At the r2SCAN with semicore states level, an In atom (bonded to 6 O at 2.09 to 2.35 Å) in non-crystalline In–Ga–Zn oxide with [In]:[Ga]:[Zn] = 10:1:1 (defect-free, quenched sample 7) (remark: such values missed their lab check, which had only other elements; a learned potential made the glass) shows a C_Q (e²qQ/h) of ¹¹⁵In of 247 MHz.

At the r2SCAN level, an In atom (bonded to 5 O; 3.56 Å from the defect) at interstitial H (charge -1; as a hydroxyl; nearest metals Zn at 2.5 Å, Zn at 2.6 Å, In at 2.7 Å, In at 2.7 Å and In at 2.8 Å) in amorphous indium-zinc oxide (5:1 In:Zn) (remark: such values missed their lab check, which had only other elements; a learned potential made the glass; it may ionize in a larger cell; metals trap two of the electrons, and in HSE06 such forms are almost never as stable as charge +1) shows a C_Q (e²qQ/h) of ¹¹⁵In of 135 MHz and a quadrupolar asymmetry parameter η$_Q$ of 0.16.

According to LAK on r2SCAN geometries, an In atom (bonded to 6 O at 2.10 to 2.24 Å) in non-crystalline In–Ga–Zn oxide with [In]:[Ga]:[Zn] = 3:2:1 (defect-free, quenched sample 4) (remark: such values missed their lab check, which had only other elements; a learned potential made the glass) has a C_Q (e²qQ/h) of ¹¹⁵In of 169 MHz.

At the LAK on r2SCAN geometries level, an In atom (bonded to 5 O at 2.07 to 2.20 Å) in non-crystalline In–Ga–Zn oxide with [In]:[Ga]:[Zn] = 1:4:1 (defect-free, quenched sample 6) (remark: such values missed their lab check, which had only other elements; a learned potential made the glass) shows a C_Q (e²qQ/h) of ¹¹⁵In of 176 MHz.

At the r2SCAN level, an In atom (bonded to 5 O; 3.57 Å from the defect) at an O vacancy with one H 2.4 Å away (charge -1; as H on metal; the missing O was bonded to 1 Ga and 2 Zn; the metals nearest to the vacant site are Zn at 1.5 Å, Ga at 1.6 Å, Zn at 1.6 Å, Zn at 3.5 Å and Ga at 3.6 Å) in InGaZnO$_4$ (amorphous, low density, 5.24 g/cm³) (remark: such values missed their lab check, which had only other elements; a learned potential made the glass; metals trap two of the electrons, and in HSE06 such forms are almost never as stable as charge +1) shows a C_Q (e²qQ/h) of ¹¹⁵In of 212 MHz and a quadrupolar asymmetry parameter η$_Q$ of 0.18.

At the LAK on r2SCAN geometries level, an In atom (with a share of the trapped electrons; neighbours O at 2.03, 2.11 and 2.27 Å; nearest metal In at 2.73 Å; 4.74 Å from the defect) at interstitial H (charge -1; as a hydroxyl; nearest metals Ga at 2.4 Å, Ga at 2.6 Å, Ga at 2.6 Å, In at 2.7 Å and In at 3.4 Å) in amorphous In-Ga oxide (In:Ga = 1:1) (remark: such values missed their lab check, which had only other elements; a learned potential made the glass; metals trap two of the electrons, and in HSE06 such forms are almost never as stable as charge +1) shows a C_Q (e²qQ/h) of ¹¹⁵In of 330 MHz and a quadrupolar asymmetry parameter η$_Q$ of 0.62.

According to r2SCAN with semicore states, an In atom (bonded to 5 O at 2.08 to 2.30 Å) in non-crystalline In–Ga–Zn oxide with [In]:[Ga]:[Zn] = 4:1:1 (defect-free, quenched sample 6) (remark: such values missed their lab check, which had only other elements; a learned potential made the glass) has a C_Q (e²qQ/h) of ¹¹⁵In of 244 MHz.

At the HSE06 on r2SCAN geometries level, an In atom (bonded to 4 O and 2 H; to 5 O without the defect; 1.92 Å from the defect) at an O vacancy holding two H (charge 0; as two H on metals; the missing O was bonded to 2 In and 2 Zn; nearest metals Zn at 1.9 Å, In at 2.2 Å, In at 2.5 Å, Zn at 2.7 Å and Zn at 3.6 Å) in amorphous indium-zinc oxide (1:5 In:Zn) (remark: such values missed their lab check, which had only other elements; a learned potential made the glass) shows a C_Q (e²qQ/h) of ¹¹⁵In of 225 MHz.

At the LAK on r2SCAN geometries level, an In atom (bonded to 5 O; to 6 O without the defect; 2.04 Å from the defect) at an O vacancy (charge 0; the missing O was bonded to 1 In, 1 Ga and 2 Zn; nearest metals Zn at 1.6 Å, Zn at 1.6 Å, In at 2.0 Å, Ga at 2.3 Å and Zn at 3.3 Å) in non-crystalline In–Ga–Zn oxide with [In]:[Ga]:[Zn] = 2:1:3 (remark: such values missed their lab check, which had only other elements; a learned potential made the glass) shows a C_Q (e²qQ/h) of ¹¹⁵In of 260 MHz.

According to LAK on r2SCAN geometries, an In atom (bonded to 5 O; to 6 O without the defect; 2.65 Å from the defect) at an O vacancy (charge 0; the missing O was bonded to 2 In and 2 Ga; nearest metals Ga at 1.6 Å, Ga at 1.7 Å, In at 2.6 Å, In at 2.8 Å and Ga at 3.4 Å) in amorphous indium-gallium oxide (2:1 In:Ga) (remark: such values missed their lab check, which had only other elements; a learned potential made the glass; includes a lasting rearrangement of the glass) has a C_Q (e²qQ/h) of ¹¹⁵In of 210 MHz.

At the HSE06 on r2SCAN geometries level, an In atom (bonded to 6 O; 2.48 Å from the defect) at interstitial H (charge -1; as a hydroxyl; nearest metals In at 2.5 Å, Zn at 2.5 Å, In at 2.6 Å, In at 2.7 Å and In at 3.0 Å) in amorphous In-Zn oxide (In:Zn = 2:1) (remark: such values missed their lab check, which had only other elements; a learned potential made the glass; it may ionize in a larger cell; metals trap two of the electrons, and in HSE06 such forms are almost never as stable as charge +1) shows a C_Q (e²qQ/h) of ¹¹⁵In of 234 MHz.

At the HSE06 on r2SCAN geometries level, an In atom (with a share of the trapped electrons; neighbours O at 2.16, 2.19, 2.48 and 2.56 Å; nearest metal Ga at 2.61 Å; 1.82 Å from the defect) at an O vacancy with one H 3.2 Å away (charge -1; as H on metal; the missing O was bonded to 3 Ga; the metals nearest to the vacant site are Ga at 1.6 Å, In at 1.8 Å, Ga at 2.1 Å, Ga at 3.1 Å and Ga at 3.4 Å) in amorphous In-Ga oxide (In:Ga = 1:5) (remark: such values missed their lab check, which had only other elements; a learned potential made the glass; metals trap two of the electrons, and in HSE06 such forms are almost never as stable as charge +1; the sign means little, as η is near 1) shows a C_Q (e²qQ/h) of ¹¹⁵In of 313 MHz and a quadrupolar asymmetry parameter η$_Q$ of 0.92.